Calculated properties

We ran r2SCAN+rVV10 on the band of the bend of SiH bonded to three Si (mixed with the symmetric Si-C stretch of CH3 bonded to Si; 9 modes per cell) at the reacting site after the step Si-H* + SiMe3(NMe2) → Si-SiMe3* + HNMe2 on Si(111):H with one H on every atop site (in-plane cell area of 1.2 nm²) (remark: the product may have lower forms) and found that its ω_harm (lowest mode of the band) is 619 1/cm and its upper end of the band's harmonic frequency range is 661 1/cm. We ran r2SCAN+rVV10 on the band of the bend of SiH bonded to three Ge (2 modes per cell) at the reacting site before the step Si-H* + SiMe3(NMe2) → Si-SiMe3* + HNMe2 on dimerized 2×1 (100) surface of Si₀.₅Ge₀.₅ with one hydrogen atom chemisorbed on each dimer atom (in-plane cell area of 1.2 nm²) (remark: one random arrangement of the alloy) and found that its ω_harm (lowest mode of the band) is 605 1/cm and its upper end of the band's harmonic frequency range is 609 1/cm.